Computed values

According to r2SCAN+rVV10, a gain peak (mostly the O-H stretch of hydrogen-bonded OH bonded to Si) in the infrared difference spectrum (after less before, reacting groups only, field normal to the surface, 20 cm-1 line width) of the step O-Ru(C5H5)* + H2O → O-Ru(OH)* + CpH (earlier: RuCp2 binds at O-H and loses Cp as CpH) on SiO2(101) (α-cristobalite, 4.9 single silanols/nm²) (1.6 nm² cell) (remark: such values missed their lab check in r2SCAN+rVV10; the product may have lower forms) has a harmonic frequency of 3307 cm-1.